Compound & Space group & System & Functional & Remark & Result \\
\hline
TiAl$_3$ & I4/mmm & disorder due to antisite defects, D022 structure, long-range order parameter 0.75, where 1 is ordered and 0 random, begun with parallel moments, atoms at rest, averaged over directions, two spin channels in parallel & r2SCAN + Kubo-Greenwood on PBEsol geometries & not checked against measurements; spin mixing could raise it; this functional tends to overestimate metals' moments; relaxed without spin & residual (zero-temperature) resistivity 159 micro-ohm cm \\
ZnTe (F-43m) with In replacing 1.56% of the Zn atoms (2.8×10²⁰ cm⁻³) & - & periodic array of neutral dopants, at the undoped r2SCAN+rVV10 lattice, no spin-orbit coupling & r2SCAN & not checked against measurements; its carriers are neither clearly free nor bound & L-valley energy relative to the conduction band minimum in the undoped host 0.355 eV \\
surface step AlH(dmap)* → AlH* + dmap* on the Ni(111) surface & - & dmap: 1-dimethylamino-2-propoxide & rev-vdW-DF2 & this method missed its lab check; DFT didn't follow the whole path & activation energy from the adsorbed reactant 0.42 eV \\
first activated complex in the wet oxidation of the Si-Ge bond of SiGe cluster Si(OH)$_2$F-GeH$_3$ by H$_2$O$_2$ in aqueous solution & - & 3 further explicit waters, etchant at 1 mol/L, multistep oxidation; at this point: Si-O forms and H transfer & B3LYP-D4/C-PCM & - & Si–Ge distance to the leaving group 2.396 angstrom; magnitude of the imaginary wavenumber 462 1/cm; incipient Si–O bond length 1.990 angstrom; angle between the forming bond and the leaving-group bond 86 deg \\
orthorhombic Hf0.5Zr0.5O2(100) on amorphous SiO2 & - & Zr atom (bonded to 6 O at 1.99 to 2.47 Å; 2.3 Å from the defect's centre; 1.5 Å into the orthorhombic Hf0.5Zr0.5O2 from the interface) at an O vacancy (charge +2; 0.4 Å into the orthorhombic Hf0.5Zr0.5O2 from the interface) in a stack & r2SCAN ΔSCF on HSE06 geometries & atoms' shifts narrowly missed their lab check; one small model of the interface; the alloy is an ordered stand-in & XPS binding-energy shift of Zr 3d from the same atom's defect-free value 0.55 eV \\
a Ga vacancy near the interface of SiO2 on the polar faces of GaN & - & 3.9 Å into the GaN from interface 2, the N face, (000-1), of GaN against SiO2, at a site bonded to 4 N & HSE06 & one site in one model; a metastable level; the defect moves or rebonds away from this site; this method missed its lab check; includes rebonding & defect level above the GaN VBM for a change of charge from +1 to 0 with atoms frozen in the initial-state geometry 3.07 eV; energy gained by relaxing the defect in charge state 0 from the geometry of charge state +1 2.24 eV; defect level above the GaN VBM for a change of charge from 0 to +1 with atoms frozen in the initial-state geometry 0.17 eV; energy gained by relaxing the defect in charge state +1 from the geometry of charge state 0 0.66 eV; mass-weighted atomic displacement on charge capture or emission, ΔQ (+1/0) 11.5 amu^½ Å \\
a-In–Ga–Zn–O with cation ratio In:Ga:Zn = 10:1:1 & - & O atom (bonded to 3 In and 1 Zn; to 3 In without the defect; 2.49 Å from the defect) at an O vacancy with one H 2.7 Å away (charge -1; as H on metal; the missing O was bonded to 3 In; the metals nearest to the vacant site are Ga at 1.6 Å, In at 2.1 Å, In at 2.1 Å, In at 2.2 Å and In at 3.9 Å) & LAK on r2SCAN geometries & such values missed their lab check; a learned potential made the glass; it may ionize in a larger cell; metals trap two of the electrons, and in HSE06 such forms are almost never as stable as charge +1; the sign means little, as η is near 1 & ¹⁷O quadrupolar coupling constant C_Q 2.04 MHz \\
4H-SiC & - & Cd-for-Si substitution (Cd$_{\mathrm{Si}}$), 4H polytype, hexagonal (h) Si site, charge +1, 3 unpaired electrons, no free-carrier scattering, 1e20 defects/cm³ & HSE06 (partly with r2SCAN force constants) + T-matrix and Boltzmann transport & the same calculation in r2SCAN missed its lab check on dopants that give free carriers; the defect's scattering is probably a little low; leaves out scattering by the defect's spin or reorientation; from a small supercell, whose images affect the defect strongly & average inverse relaxation time for phonon-defect scattering at 2 THz (force-constant change ΔK only) 0.35 ns⁻¹; average inverse relaxation time for phonon-defect scattering at 3 THz (force-constant change ΔK only) 1.9 ns⁻¹; average inverse relaxation time for phonon-defect scattering at 4 THz (force-constant change ΔK only) 6.9 ns⁻¹; average inverse relaxation time for phonon-defect scattering at 6 THz (force-constant change ΔK only) 100 ns⁻¹; average inverse relaxation time for phonon-defect scattering at 8 THz (force-constant change ΔK only) 130 ns⁻¹; average inverse relaxation time for phonon-defect scattering at 12 THz (force-constant change ΔK only) 85 ns⁻¹ \\
the reaction HCHO* → HCO* + H* on Al-terminated D023-ZrAl3(110) & - & - & r2SCAN+rVV10//rev-vdW-DF2 & not checked against measurements & reaction energy for separately adsorbed reactants and products 0.40 eV \\
gaseous RhCp(vtms)⁺ & - & doublet, cation of: (cyclopentadienyl)(vinyltrimethylsilane)rhodium & ωB97X-D3(BJ) & - & net atomic charge of rhodium in the Hirshfeld scheme 0.43 e; q$_{Hirshfeld}$(Cp) 0.27 e; Hirshfeld charge on the vinyltrimethylsilane ligand 0.30 e; Rh Hirshfeld spin population 0.57; Hirshfeld spin density on the cyclopentadienyl ligand 0.26; Hirshfeld spin population on the vinyltrimethylsilane ligand 0.17 \\
F⁻-assisted Si–Ge bond oxidation by H$_2$O$_2$ in water for the SiH$_2$(OH)-GeH$_3$ cluster model of SiGe & - & 3 further explicit waters, etchant at 1 mol/L, its parts already together, multistep oxidation & ωB97M-V/C-PCM//B3LYP-D4 & this method missed its lab check; the change with temperature is unreliable; ωB97M-V's barriers for Ge and SiGe are far above those from measured etch rates & lg(k/s⁻¹) per bond from Eyring theory at 80 °C and c(preassociated etchant) = 1 mol/L 2.7 \\
rutile TiO2 with 1 Er for Ti and 1 interstitial H in 16 formula units & - & lowest arrangement found, stress-free, space group P1, the ideal rutile cell's axes a ≤ b & PBEsol & not checked against measurements; the rutile cell can't hold a distortion that may lower it; the cell is polar, so this may be a frozen ferroelectric's response; undoped rutile TiO2 comes out much too soft; includes local shifts around the defects & P$_{ionic}$ from formal oxidation states 9.4 μC/cm2 \\